Calculated properties

When gallium at the silicon position adjacent to germanium at the silicon position in α-quartz SiO2 (charge +1, spin 1, about C1 symmetry, nucleus: Ge with 4 O at 1.70 to 1.83 Å, part of the defect, 1.83 Å from the atom with the most spin) is calculated with HSE06, the quadrupole coupling eQVzz/h of ⁷³Ge is -54.9 MHz, the field-gradient asymmetry η is 0.03, the net spin on the atom (in its Voronoi cell) is -0.011 electrons, the net s spin on the atom (in its PAW sphere) is -0.005 electrons, the net p spin on the atom (in its PAW sphere) is -0.013 electrons and the net d spin on the atom (in its PAW sphere) is 0.002 electrons.

We ran PBEsol on HSE06 geometries on Lu on Hf's site next to Sn on Hf's site in monoclinic HfO2 (P21/c) (charge +1, spin 1, about C1 symmetry, nucleus: Sn with 6 O at 2.00 to 2.14 Å, part of the defect, 4.49 Å from the atom with the most spin) and found that its net spin on the atom (in its Voronoi cell) is -0.004 electrons.